{"compound": "cubic AuBi", "space_group": "Fm3̄m, No. 225", "method": "WC", "D(E) averaged from about 0.2 eV below to about 0.2 eV above EF [states/eV per atom]": 0.493, "mean Fermi velocity ⟨vF⟩ [10⁵ m/s]": 12.78}
{"compound": "hexagonal Pt₂Sn₃", "space_group": "P6₃/mmc, No. 194", "experimental value": "a = 4.34, c = 12.96 Å (D5_b (Pt2Sn3 type))", "method": "PBEsol", "a [angstrom]": 4.354, "unit-cell parameter c [angstrom]": 13.01}
{"compound": "MoSi2-type Au₂Al", "space_group": "I4/mmm, No. 139", "system": "As_Al center, 1 of 9 replaced", "method": "rev-vdW-DF2", "remark": "doubtful: it includes the strain energy of another functional's geometry", "energy of substitution [eV]": 1.68}
{"compound": "tetragonal V₅MoFe₄", "space_group": "P4/mmm, No. 123", "system": "(110) facet, 4.1 Å thick layer", "method": "PBEsol", "E_surf [J m⁻²]": 2.68}